DFT results

[r2SCAN meta-GGA] rutile VO2(100) slab, 11.5 Å slab (remark: doubtful: it includes the strain energy of another functional's geometry): specific surface energy = 0.66 J m-2
[DFT-LDA] ZrSiS (P4/nmm), neutral Zr-site vacancy, 24-atom host supercell, chemical potentials taken from the elemental phases: E_form = 4.85 eV